Simulation summary

formula	space group	system	method	remark	result
Ta2O5	#12	(100) surface plane, outermost layer O, subsurface TaO, from the bulk band edges	HSE06	-	ionization energy 7.95 eV
Sc2Te3	#11	(001) surface plane, outermost layer Te, subsurface Sc	r2SCAN+rVV10	-	surface energy 0.71 J/m²
Cs2Cr(SO4)2·6H2O	P21/c	(10-2) surface, ending in 2 H over O	r2SCAN+U	-	empty surface states below conduction bottom 0.34 eV; tensile surface stress averaged over directions 0.4 N/m
Ba3SnP3	#14	N(P) center, site 4e at 0.34 0.03 0.08	r2SCAN+rVV10 with HSE06 band edges	further charges may be stable	zero phonon line (hole capture at charge -2) 0.93 eV; relaxation energy (hole capture at charge -2) 0.39 eV; mean phonon energy (hole capture at charge -2) 25 meV; lower bound on the Huang Rhys factor (hole capture at charge -2) 16.0; classical barrier to nonradiative capture (hole capture at charge -2) 0.18 eV; emission peak if radiative (hole capture at charge -2) 0.54 eV